{"compound": "MnGe₂F₆", "space_group": "P2₁/c, No. 14", "method": "r2SCAN+U", "remark": "without LO-TO splitting", "highest Γ-point phonon frequency [cm-1]": 548}
{"compound": "Ti₂Si₂O₇", "space_group": "C2/m, No. 12", "method": "r2SCAN+U", "convex hull distance ΔE_hull [meV per atom]": 3, "D_calc [g/cm3]": 3.60}
{"compound": "ZnGaAlTe₄", "space_group": "I4̄, No. 82", "method": "r2SCAN meta-GGA", "remark": "signs depend on the cell's orientation", "second-order nonlinear coefficient d14 [pm/V]": 65.6, "second-order nonlinear coefficient d31 [pm/V]": -8.26}
{"compound": "hexagonal La2O3", "space_group": "P-3m1", "system": "electrons", "method": "HSE06 + spin-orbit coupling", "900 K Seebeck coefficient when doped to 1e+18 carriers per cubic centimeter [μV K⁻¹]": -785, "900 K Seebeck coefficient when doped to 1e+19 carriers per cubic centimeter [μV K⁻¹]": -586, "900 K Seebeck coefficient when doped to 1e+20 carriers per cubic centimeter [μV K⁻¹]": -389, "900 K Seebeck coefficient when doped to 1e+21 carriers per cubic centimeter [μV K⁻¹]": -199}
{"compound": "SrSiO3", "space_group": "Pm-3m", "system": "holes", "method": "r2SCAN + spin-orbit coupling", "900 K Seebeck coefficient when doped to 1e+18 carriers per cubic centimeter [μV K⁻¹]": 828, "900 K Seebeck coefficient when doped to 1e+19 carriers per cubic centimeter [μV K⁻¹]": 630, "900 K Seebeck coefficient when doped to 1e+20 carriers per cubic centimeter [μV K⁻¹]": 432, "900 K Seebeck coefficient when doped to 1e+21 carriers per cubic centimeter [μV K⁻¹]": 237}
{"compound": "DyAgTe₂", "space_group": "P4̄2₁m, No. 113", "system": "evaluated at temperature T = 300 K", "method": "r2SCAN+rVV10", "lattice thermal conductivity along the a axis [W/mK]": 1.2, "lattice thermal conductivity along the b axis [W/mK]": 1.2, "lattice part of the thermal conductivity along c [W/mK]": 1.2}
{"compound": "BeSe", "space_group": "P4₂/mnm, No. 136", "method": "r2SCAN meta-GGA", "constant-volume specific heat (Cv, 298 K) [kJ/(kg K)]": 0.454}
{"compound": "ordered Mg₀.₅Zn₀.₅S", "space_group": "R3m, No. 160", "system": "holes", "method": "HSE06 + spin-orbit coupling", "300 K Seebeck coefficient when doped to 1e+18 carriers per cubic centimeter [μV K⁻¹]": 591, "300 K Seebeck coefficient when doped to 1e+19 carriers per cubic centimeter [μV K⁻¹]": 396, "300 K Seebeck coefficient when doped to 1e+20 carriers per cubic centimeter [μV K⁻¹]": 216, "300 K Seebeck coefficient when doped to 1e+21 carriers per cubic centimeter [μV K⁻¹]": 87}